LC-ωPBE-D3(BJ)/SMD//B3LYP-D4 gives HF-mediated In–P bond scission in the InP model cluster In(OH)2(H2O)-PH2 in water (3 further explicit waters, etchant at 1 mol/L, a path on which the metal first binds the new group) (remark: this method missed its lab check; no saddle was found, so a constrained structure stands in for it; includes the metal's uptake of water; the metal may hold too few waters) a Gibbs energy of the second transition state relative to the separated reactants (In-F forms, 25 °C) of 25.5 kJ/mol. transition-state theory on r²SCAN+rVV10 gives the reaction W(CO)6 → W(CO)5* + CO* at a full inhibitor layer of butanethiol (bound by BuSH → C4H9S* + ½ H2; 5.6 per nm²), less one molecule per cell, on bare TiN(100) slab (1.78 nm² cell, gas at 10 Pa) (remark: not checked against measurements; a structure isn't fully relaxed; an unconfirmed saddle; other bonds change too; the product can fall back, so it assumes a further step that takes 1 s; the reference layer relaxed to a lower form; with estimated vibrations) a log10 of the net rate per site in s⁻¹, ignoring competing reactions (150 °C) of -30.4, a log10 of the net rate per site in s⁻¹, ignoring competing reactions (250 °C) of -25.1 and a log10 of the net rate per site in s⁻¹, ignoring competing reactions (350 °C) of -23.0. r²SCAN predicts that an O atom (bonded to 2 In and 1 Zn; 2.68 Å from the defect) at interstitial H (charge -1; as a hydroxyl; nearest metals Zn at 2.4 Å, Zn at 2.5 Å, In at 2.7 Å, In at 2.8 Å and Ga at 3.2 Å) in amorphous InGaZnO4 generated with a cooling rate of 270 K/ps (remark: not checked against measurements; a learned potential made the glass; metals trap two of the electrons, and in HSE06 such forms are almost never as stable as charge +1; without the cell's charged background, about 0.2 eV higher per unit of positive charge; with the core hole its sign may differ) has an initial-state O 1s binding-energy shift (relative to its element's mean in the defect-free film) of -0.41 eV and an initial-state O 1s binding-energy shift (relative to the same atom without the defect) of -0.08 eV. r²SCAN+rVV10 on rescaled r²SCAN geometries gives the V_Cu–O complex in tetragonal copper dialuminide (space group I4/mcm, tetragonal) (O next to 4 Al, including the vacancy's formation, O taken from H2O with release of H2, removed Cu referred to the pure element) (remark: not checked against measurements) a solution energy (without zero-point energy) of -0.58 eV and a solution energy (with zero-point energy from r2SCAN) of -0.81 eV. RPBE predicts that W(110)-supported Rh6 cluster (lowest form found, unreacted with the surface) (remark: the same calculation in r2SCAN+rVV10 missed its lab check) has a binding energy per atom against isolated adatoms (positive if bound) of 0.10 eV, an energy to detach one atom as an isolated adatom of 0.09 eV, an energy per atom relative to the bulk metal of -0.87 eV, a binding energy per atom against free atoms (positive if bound) of 5.86 eV, an energy to split into adsorbed clusters of 4 and 2 atoms of 0.30 eV and an energy to split into adsorbed clusters of 3 and 3 atoms of 0.36 eV. PBE0-D3(BJ)//ωB97X-D3(BJ) gives the gas-phase dissociative electron attachment e⁻ + P(vinyl) → P⁻ + C2H3 (remark: not checked against measurements) a thermochemical threshold energy at 0 K of 2.87 eV. HSE06 on r²SCAN+rVV10 geometries predicts that N substituting for O at the 180° domain wall on (100) in ferroelectric orthorhombic (Pca2_1) HfO2 (with the tetragonal pattern reversed and the polar layers in register, charge -1, defect at (0.25, 0.75, 0.25) of the non-polar parent's cell, 3-fold O site, one defect per 51 Å² of wall, wall moving with oxygen crossing the cation plane) (remark: not checked against measurements) has a barrier for the same area of wall without the defect of 0.097 eV. r²SCAN on r²SCAN+rVV10 geometries gives a surface Si atom (bonded to 4 Ni and Si, and to Ni of the adsorbate; level with the adsorbate-free surface's top heavy atom) beside reacted Ni(CO)4 (split into C3NiO3 (on Ni and Si) and CO (on Ni)) on pristine (010) facet of Pnma NiSi (smallest lattice constant b) (coverage 0.89 per nm²) (remark: the thin slab distorts; the surface is metastable, as it has a lower form; other products may be lower) a Bader charge of Si (ground state) of 0.44 e and a Bader charge of Si (with the core hole, counting its charge) of -0.38 e. r²SCAN predicts that an O atom (bonded to 4 In; 3.59 Å from the defect) at an O vacancy holding one H (charge +1; as H on metal; the missing O was bonded to 4 In; nearest metals In at 2.0 Å, In at 2.3 Å, In at 2.6 Å, In at 2.7 Å and Ga at 3.4 Å) in amorphous In-Ga-Zn oxide (In:Ga:Zn = 10:1:1) (remark: such values missed their lab check; a learned potential made the glass) has a quadrupole coupling C_Q of ¹⁷O of 2.33 MHz and a field-gradient asymmetry η of 0.71. r²SCAN+rVV10 predicts that a single Mo adatom on the Ta(110) surface whose outermost layer is one-quarter Pb (remark: the adatom is metastable, as it's lower once it enters or rearranges the surface; the added element's arrangement is assumed) has an energy change on exchange with a surface atom of -2.330 eV. HSE gives (Mg, Ta)-codoped w-AlN with Mg on 33.3% and Ta on 16.7% of cation sites (stress-free, one quasi-random Al24Mg16Ta8N48 cell) a longitudinal sound speed along c at open circuit of 6.81 km/s. rev-vdW-DF2 predicts that splitting of surface-bound SiIOC(CH3)(CHC(CH3)(O)) into acac* and SiI* on the Co/Si-terminated (100) facet of CoSi (acac: acetylacetonate) (remark: not checked against measurements; close to its periodic image, so may depend on the cell's size) has a reaction energy (each species adsorbed separately) of 0.27 eV.